| Compound | Space group | Case | Method | Remark | Substitution energy [eV] |
|---|---|---|---|---|---|
| cubic U3As4 | I-43d | yttrium-on-uranium substitution, 1-in-12 replacement | PBEsol+D3(BJ) | doubtful: it includes the strain energy of another functional's geometry | -1.69 |
| rhombohedral RbCrC2O6 | R-3 | silicon-on-carbon substitution, 1-in-8 replacement | r2SCAN+rVV10 | - | -2.34 |
| hexagonal Sc2Se | P63/mmc | tantalum-on-scandium substitution, 1-in-16 replacement | r2SCAN meta-GGA | - | 1.42 |
| tetragonal Si7C | I-42m | nitrogen-on-carbon substitution, 1-in-8 replacement | HSE06 hybrid DFT | doubtful: it includes the strain energy of another functional's geometry | 0.16 |
| W3Mo5 | P4mm | Fe substituting for Mo (site 2 of 4), 1 in 20 | SevenNet-0 (machine-learned potential) | - | 0.25 |
| Co2AlSi2 | P-3m1 | Au substituting for Al, 1 in 6 | SCAN+rVV10 | doubtful: it includes the strain energy of another functional's geometry | 2.29 |
| trigonal CoCu3Al6 | P3m1 | silicon-on-aluminum substitution (site 6 of 6), 1-in-18 replacement | SevenNet-0 (machine-learned potential) | - | 0.50 |
| trigonal Ti3TaC2As2 | P3m1 | boron-on-carbon substitution (next to 6 Ti), 1-in-8 replacement | OFR2 | doubtful: it includes the strain energy of another functional's geometry | 0.96 |
| monoclinic ordered Mg0.125Cd0.875Te | Cm | chlorine-on-tellurium substitution (site 3 of 8), 1-in-24 replacement | MACE-MPA-0 (machine-learned potential) | - | -0.14 |
| rhombohedral TiIr3O8 | R-3 | chlorine-on-oxygen substitution (next to 3 Ir), 1-in-16 replacement | SevenNet-l3i5 (machine-learned potential) | - | 2.17 |
| monoclinic LiSr2Fe2N3 | C2/c | indium-on-iron substitution, 1-in-8 replacement | r2SCAN+rVV10 | doubtful: it includes the strain energy of another functional's geometry | 2.37 |
| Tl2PbZrSe4 | C2/c | Hf substituting for Zr, 1 in 4 | MACE-MPA-0 (machine-learned potential) | - | -0.04 |